Task: estimate the r²SCAN+rVV10 result for a C atom (bonded to 3 H and C; one of 4 alike) of gaseous neopentane (free molecule).
Answer: bond length C-H 1.09 Å and bond length C-C 1.53 Å

Task: estimate the r²SCAN ΔSCF result for gold in an interstitial position (Au_i) in β-Si3N4 (charge -1, atom: Au with 5 Si at 2.61 to 3.09 Å and 9 N at 2.65 to 2.92 Å, part of the defect) (remark: such values missed their lab check, which had only other elements; the frozen core may make Au's shifts too large).
Answer: core-level Au 4f binding-energy shift (relative to Au on Si's site at charge -3) 0.77 eV, initial-state part of the Au 4f shift (relative to Au on Si's site at charge -3) 0.73 eV and final-state (screening) part of the Au 4f shift (relative to Au on Si's site at charge -3) 0.04 eV

Task: estimate the DD-PBE0 on HSE06 geometries result for a substitutional oxygen impurity at the phosphorus site (OP) in zincblende GaP [F-43m] (charge 0, spin 1/2, about C3v symmetry, nucleus: P with 4 Ga at 2.36 Å, 5.95 Å from the atom with the most spin, mean of 3 alike) (remark: the isotropic part lacks core polarization).
Answer: isotropic ³¹P hyperfine coupling a 52.2 MHz and axial ³¹P hyperfine coupling b (A∥ = a + 2b) 5.02 MHz

Task: estimate the LC-ωPBE-D3(BJ)/SMD//B3LYP-D4 with no outer waters result for the aqueous conversion of [Pb(NH3)(H2O)5]²⁺ (distorted pentagonal pyramidal, singlet) to [Pb(NH3)(H2O)3]²⁺ (seesaw, singlet) (balanced by liquid water) (remark: not checked against measurements).
Answer: standard Gibbs energy change at 25 °C -14.0 kJ/mol